Simulation summary

* luzonite-type Al0.25Ga0.75As: PET-MAD-S 1.6 (machine-learned potential) volume 22.8 Å3/atom
* TaRh(001) surface in #51, slab thickness = 4.8 Å: hybrid DFT (HSE06) (remark: doubtful) work function 4.76 eV
* Cu4Si2TeSe5 in P1: revPBE0 (remark: doubtful: it includes the strain energy of another functional's geometry) excess enthalpy over a mechanical mixture of Cc Cu2SiSe3 and Cc Cu2SiTe3 16.61 meV atom⁻¹
* Hf2TaSSe5, sheet: DFT-PBEsol (remark: doubtful) density of states N(E) averaged over approximately E_F ± 0.4 eV 0.368 states/eV per atom
* Sr2ZnPAs in #36: hybrid DFT (HSE06) theoretical bandgap energy 1.32 eV
* SrAlNbO5 in #15, Sn-for-Al substitution, 1 out of 4: DFT (r2SCAN) length of lattice vector a 6.947 Å, b-axis lattice constant 9.251 Å, unit-cell parameter c 7.535 Å, average distance from the dopant site to its 4 nearest neighbors 2.024 Å, relative variation of the volume per atom 3.555 %
* IrNi5Zn6(010) surface in #65, slab thickness = 18.3 Å: DFT (LDA) (remark: doubtful: it includes the strain energy of another functional's geometry) surface energy 2.55 J/m^2
* ZrTiPt2Si2 in Pmc21, (010) surface, 22.3 Å film: DFT-PBEsol density of states N(E) averaged over approximately E_F ± 0.2 eV 0.475 states/eV per atom